Simulation summary

## ReNbSi (P31m), neutral missing Si atom (9-fold site), 27-atom cell
LAK results
DOS near EF (about ±0.4 eV): 0.395 states/eV per atom

## ZrCS (C2/m)
DFT (PBE) results
DOS near EF (about ±0.4 eV): 0.254 states/eV per atom

## Ti3ZrSi4 (Pm), Sc incorporated on the Zr sublattice, under -2.4% of biaxial strain in the (100) plane (on the ordered crystal's own axes), 1 in 4
DFT-LDA results
DOS near EF (about ±0.4 eV): 0.402 states/eV per atom

## Ni3Au2Cd3 (Pmmm), neutral Au vacancy (next to 4 Cd and 8 Ni), 32-atom cell
DFT (PBE) results
DOS near EF (about ±0.4 eV): 0.653 states/eV per atom

## pyrite-type PtSb2 (Pa-3), Bi substituting for Sb, 12.5% Bi
DFT (PBE) results
DOS near EF (about ±0.4 eV): 0.234 states/eV per atom

## NbTi2ZrB8 (Cmmm)
DFT (PBEsol) results
DOS near EF (about ±0.4 eV): 0.200 states/eV per atom
ΔH_mix relative to ZrNb3B8 (P6/mmm) and ZrTi3B8 (P6/mmm): -10.08 meV per atom

## FeThB4 (Cmmm)
DFT (PBEsol) results
DOS near EF (about ±0.4 eV): 0.385 states/eV per atom
near-EF spin polarization: -2.45 %
maximum local spin moment: 0.342 μB

## TiZrSiGe (Pm), Al incorporated on the Si sublattice (next to 2 Ge, 4 Ti and 3 Zr), 25% Al
r2SCAN meta-GGA results
DOS near EF (about ±0.4 eV): 0.400 states/eV per atom

## Cu3Ge (P-6m2), In substituting for Ge, 1 in 9
DFT-LDA results
DOS near EF (about ±0.4 eV): 0.324 states/eV per atom

## NbHfS4 (P-3m1), neutral missing Hf atom, 24-atom cell
DFT-LDA results
DOS near EF (about ±0.4 eV): 0.676 states/eV per atom

## LiAlSi (P4/nmm)
DFT (PBE) results
DOS near EF (about ±0.4 eV): 0.159 states/eV per atom

## Pd5AlI2, sheet
DFT (PBEsol) results
remark: doubtful
DOS near EF (about ±0.4 eV): 0.432 states/eV per atom

## Zn2CuNaH6 (Fm-3m)
DFT (PBE) results
DOS near EF (about ±0.4 eV): 0.122 states/eV per atom
maximum zone-centre phonon frequency ω_max of the modelled cell: 1584 1/cm
polycrystalline shear modulus in the Voigt-Reuss-Hill approximation: 6.77 GPa
E_Hill: 19.60 GPa

## IrTiO4 (Cmmm), Al incorporated on the Ir sublattice, 1 in 4
vdW-DF-cx results
DOS near EF (about ±0.4 eV): 0.347 states/eV per atom

## Cd4Se3S (Pm-3m)
r2SCAN meta-GGA results
DOS near EF (about ±0.4 eV): 0.072 states/eV per atom

## ZrHfCN (P4/mmm)
r²SCAN+SOC results
DOS near EF (about ±0.4 eV): 0.213 states/eV per atom